DFT results

r2SCAN meta-GGA run on Sr4Fe4O11 in Pnnm finished: Curie–Weiss temperature = -205 K
r2SCAN meta-GGA run on GeV4Se4S4 in F-43m finished: Curie–Weiss temperature = 363 K
r2SCAN meta-GGA run on Rh2IrO6 in P4_2/mnm finished: Curie–Weiss temperature = 12 K
r2SCAN meta-GGA run on VRhSi in Pnma finished: Curie–Weiss temperature = -602 K
r2SCAN+U run on EuZnAsF in P4/nmm finished: Curie–Weiss temperature = -1.9 K
r2SCAN+U run on CsEuCl3 in Pm-3m finished: Curie–Weiss temperature = -4.3 K
r2SCAN+U run on EuAuGe in Imm2 finished: Curie–Weiss temperature = 47 K
r2SCAN meta-GGA run on GaGe4V20S40 in I-4 finished: Curie–Weiss temperature = 328 K
r2SCAN+U+rVV10 run on Co(OH)2 in C2/m finished: Curie–Weiss temperature = 13 K
r2SCAN meta-GGA run on Y2Zr2GaSb in I4mm finished: Curie–Weiss temperature = 244 K
r2SCAN meta-GGA run on CrGa2 in P4/mmm (remark: With all its spins parallel, the crystal lies 187 meV per spin above this order in r2SCAN, which is far more than in the model. So its spins don't follow the model, and none of these values can be relied on) finished: Curie–Weiss temperature = 657 K
r2SCAN meta-GGA run on ZnPt2RhO6 in Cmmm finished: Curie–Weiss temperature = 21 K